Simulation summary

## La-Pd-Al compound LaPd3Al2 (space group Cmcm)
r2SCAN results
average volume per atom: 19 Å3/atom